Task: estimate the PET-OMat-S (machine-learned potential) result for Zr3Ti3Sn2Ge (space group P-62m).
Answer: lowest optical phonon at the zone centre (negative if imaginary) 105.4 cm⁻¹

Task: estimate the MACE-MPA-0+D3(BJ) (machine-learned potential) result for CaLu2O4 (space group Fd-3m).
Answer: lowest optical phonon at the zone centre (negative if imaginary) 70.32 cm⁻¹

Task: estimate the PET-OMat-S (machine-learned potential) result for Pt3CuZn4 (space group Cmcm).
Answer: lowest optical phonon at the zone centre (negative if imaginary) 52.61 cm⁻¹

Q: What does SevenNet-l3i5 (machine-learned potential) give for TiMo7 (space group Cmmm)?
A: The lowest optical phonon at the zone centre (negative if imaginary) is 27.05 cm⁻¹.

Q: What does HSE give for BaNi2Ga (space group P6_3/mmc)?
A: The lowest optical phonon at the zone centre (negative if imaginary) is 14.27 cm⁻¹.

Task: estimate the HSE result for Li4RhO4 (space group I4/m).
Answer: lowest optical phonon at the zone centre (negative if imaginary) 177.4 cm⁻¹

Task: estimate the GGA-PBEsol result for TiSSe (space group I2_12_12_1) (+2% [010] uniaxial strain).
Answer: lowest optical phonon at the zone centre (negative if imaginary) 51.63 cm⁻¹, mean electronic relative permittivity 8.568 and long-wavelength refractive index (mean over directions) 2.927

Task: estimate the GGA-PBEsol result for CdYCu4 (space group F-43m).
Answer: lowest optical phonon at the zone centre (negative if imaginary) 113.7 cm⁻¹

Task: estimate the PET-OMat-S+D3(BJ) (machine-learned potential) result for TeAsBr (space group P3m1).
Answer: lowest optical phonon at the zone centre (negative if imaginary) 77.86 cm⁻¹

Q: What does GGA-PBEsol give for Hf3Pt5 (space group Pbam)?
A: The lowest optical phonon at the zone centre (negative if imaginary) is 14.67 cm⁻¹.

Q: What does PET-OMat-S+D3(BJ) (machine-learned potential) give for ordered Rb1.5KLi0.5As (space group R-3m)?
A: The lowest optical phonon at the zone centre (negative if imaginary) is 41.37 cm⁻¹.

Q: What does PET-MAD-S 1.6 (machine-learned potential) give for Li2PbF6 (space group P321)?
A: The lowest optical phonon at the zone centre (negative if imaginary) is 45.38 cm⁻¹.

Task: estimate the PET-OMat-S (machine-learned potential) result for YSc4Ir5 (space group P4/mmm).
Answer: lowest optical phonon at the zone centre (negative if imaginary) 49.39 cm⁻¹

Task: estimate the MACE-MPA-0 (machine-learned potential) result for Pd3Cd4 (space group Immm).
Answer: lowest optical phonon at the zone centre (negative if imaginary) 53.27 cm⁻¹

Task: estimate the PET-MAD-S 1.6+D3(BJ) (machine-learned potential) result for Sc2In2As3F3 (space group C2).
Answer: lowest optical phonon at the zone centre (negative if imaginary) 49.79 cm⁻¹

Task: estimate the PET-OMat-S (machine-learned potential) result for a sheet of CdSnSeTe (-1% biaxial strain in its plane).
Answer: lowest optical phonon at the zone centre (negative if imaginary) 23.82 cm⁻¹